[r2SCAN+rVV10] F-covered TiN(111) with all sites of the next N plane occupied by F, aniline adsorbed, 0.93 nm² supercell: shortest distance from the molecule's H to the surface's F = 2.61 Å, net Bader charge of the adsorbed molecule = 0.06 e
[ωB97X-D3(BJ)] gaseous Ru(CO)4(N2), name: tetracarbonyl(dinitrogen)ruthenium: shortest Ru-C distance (center to ligand) = 1.881 Å, longest Ru-C distance (center to ligand) = 1.953 Å, Ru-N distance (center to ligand) = 2.073 Å, smallest C-Ru-C angle = 90 degrees, largest C-Ru-C angle = 120 degrees, smallest C-Ru-N angle = 90 degrees
[HISS] oxygen vacancy (V_O) in amorphous indium gallium zinc oxide with In:Ga:Zn = 3:2:1, no. of sampled sites that can trap electrons: 32, Fermi level position: CBM (remark: a learned potential made the glass; not checked against measurements): share of sites whose stable charge is 0 = 59 %, share of sites whose stable charge is +2 = 41 %
[DFT-r2SCAN] amorphous In-Ga oxide (In:Ga = 3:1), O atom (bonded to 2 In and 1 Ga; 2.27 Å from the defect) at an O vacancy (charge 0; the missing O was bonded to 3 In and 1 Ga; nearest metals Ga at 1.5 Å, In at 1.8 Å, In at 2.4 Å, In at 3.3 Å and Ga at 3.3 Å) (remark: such values missed their lab check; a learned potential made the glass): quadrupole coupling C_Q of ¹⁷O = 5.75 MHz, field-gradient asymmetry η = 0.38